- NdTe(100) contact to CdO(100): r²SCAN+rVV10 with HSE06 band edges (remark: this method failed a lab check: a barrier's change between two metals on one substrate; 4f levels left out) electron barrier -1.36 eV, hole barrier 2.23 eV
- Nb on F-terminated diamond(001): r²SCAN with HSE06 band edges (remark: this method failed its lab check) electron barrier 0.86 eV, hole barrier 4.43 eV